crystal, symmetry, system, functional, remark, result
hexagonal SnTi3, -, "Pt-for-Sn substitution (Pt_Sn), with 16.7% platinum", PBEsol, "doubtful: the average over energy may be far from the value at the Fermi level itself, and can even change the other way", average DOS within approximately ±0.4 eV of the Fermi level 1.225 states/eV per atom
Ti3SiO8, "Cm, No. 8", "vanadium-for-Ti substitution (5-fold site), 1 of 9 replaced", r2SCAN+D3(BJ)-ATM, -, M_tot per cell 1 μB
NbV2C, Cmcm, -, PBEsol, -, K0 262 GPa
InGa3N2As2, P3m1, "(11-20) surface, 3.6 Å film", r²SCAN, "doubtful: the cells may differ in a second way, such as a distortion that only some of them made, so their differences needn't come from the stated change", surface formation energy 0.0 J/m^2
CrB-type NbB, -, "Ir-for-Nb substitution (Ir_Nb), 1 of 14 replaced", optB86b-vdW, doubtful: it includes the strain energy of another functional's geometry, substitution energy 1.9 eV
K4BiSb3S4Se4, Cm, -, PBEsol, -, E_form -0.7 eV/atom
ScKS2 (11-20) surface, "R-3m, No. 166", 3.8 Å slab, HSE06, -, calculated lowest direct band-gap energy E_dir 3.893 eV
BeMgSi2As4, "I-4, No. 82", "Sn-for-Si substitution (Sn_Si) (site 2 of 2), 1 of 16 replaced", r2SCAN+SOC, doubtful: it includes the strain energy of another functional's geometry, substitution energy 0.0 eV